First-principles data

rocksalt PbSe, interstitial Pd atom (Pd_{i}) / r2SCAN+rVV10 / Bader charge on Pd for defect charge state q = 0: -0.14 e